Simulation summary

When C$_2$SiSn (P3m1) (-1.2% biaxial strain in the (0001) plane) is calculated with MACE-MPA-0 (machine-learned potential), the atomic volume is 13.2 Å3/atom.